formula & case & functional & remark & result \\
\hline
amorphous TiO2 with 4.1 OH per nm² & reaction [C6H6N]* + MoO2Cl2 → Cl* + [C6H6N]MoO2Cl at a full inhibitor layer of aniline (bound by aniline + OH* → C6H6N* + H2O; 2.7 per nm²), less one molecule per cell,, 1.46 nm² cell & r2SCAN+rVV10 & an unconfirmed saddle; one patch of a glass that a learned potential made & reacting Mo-N distance at the transition state 2.32 Å; reacting Cl-Ti distance at the transition state 2.99 Å; reacting Mo-Cl distance at the transition state 2.34 Å; reacting N-Ti distance at the transition state 2.18 Å \\
amorphous Al2O3 with 7.2 OH per nm² & reaction [C4H12NSi]* + Mo(cht)(CO)3 → [C4H12NSi]Mo(cht)(CO)2* + CO (Mo(cht)(CO)3 = tricarbonyl(cycloheptatriene)molybdenum) at a full inhibitor layer of bis(dimethylamino)dimethylsilane (bound by SiMe2(NMe2)2 + H* → SiC4H12N* + C2H7N; 1.8 per nm²), 1.11 nm² cell & r2SCAN+rVV10 & a spectator ligand has slipped on or left its metal; an unconfirmed saddle; one patch of a glass that a learned potential made; the slab has a lower form & reacting Mo-N distance at the transition state 2.35 Å; reacting Mo-C distance at the transition state 2.96 Å \\
amorphous Si$_{3}$N$_{4}$ surface with 4.3 NH$_{2}$ nm⁻² and 4.3 NH nm⁻² & reaction Mo(cht)(CO)3 → Mo(cht)(CO)2* + CO (Mo(cht)(CO)3 = tricarbonyl(cycloheptatriene)molybdenum) at a full inhibitor layer of acetic acid (bound by AcOH + NH2* → C2H3O2* + NH3; 4.3 per nm²), less one molecule per cell,, simulation cell cross-section 1.16 nm² & r2SCAN+rVV10 & one patch of a glass that a learned potential made; the slab has a lower form & reacting Mo-N distance at the transition state 2.87 Å; reacting Mo-C distance at the transition state 2.89 Å \\